Computed values

crystal, symmetry, case, theory, remark, Sharvin conductance per unit width [G₀/nm], area-specific ballistic conductance G_bal/A [×10¹⁵ S/m²], area-normalized ballistic conductance relative to bulk, σ/σ_bulk (same constant τ)
HfSi₂, "Cmcm, no. 63", "free-standing (010) nanofilm (thickness 3.89 nm), 26-atomic-layer slab, both surfaces Si-terminated, unrelaxed spacing of 2.10 Å to the subsurface Hf layer, T = 300 K, transport along [100]", PBEsol on rescaled r2SCAN geometries, not checked against measurements, 17.3, 0.348, 0.927, 0.784